Compound	Space group	Theory	Result
NiIr3O6	P2/m	r2SCAN+U	sizes of spin moments (with spin-orbit coupling, Ni) 1.68 μB; net spin moment (with spin-orbit coupling) 1.70 μB per formula unit
KNpH2Br8	P-1	r2SCAN+rVV10	sizes of spin moments (with spin-orbit coupling, Np) 2.18 μB